Computed values

- [Ti(NH3)(H2O)5]³⁺ in aqueous solution, octahedral coordination, spin doublet: ωB97M-V/SMD//B3LYP-D4 with no outer waters Wiberg index of the titanium–ammine bond 0.43, smallest WBI between Ti and a coordinated water molecule 0.38, highest Wiberg bond index (WBI) between Ti and a coordinated water molecule 0.43